{"compound": "P-for-Si substitution at the (131) twin boundary of C54-TiSi2", "system": "1.37 at./nm² of solute, a < b < c", "method": "r2SCAN meta-GGA", "minimum P-Ti distance [angstrom]": 2.50, "minimum P-Si distance [angstrom]": 2.50, "Bader-analysis charge state of the phosphorus solute (negative = electrons gained) [e]": -1.33, "grain boundary expansion relative to the clean boundary, measured along the boundary normal [angstrom]": 0.01}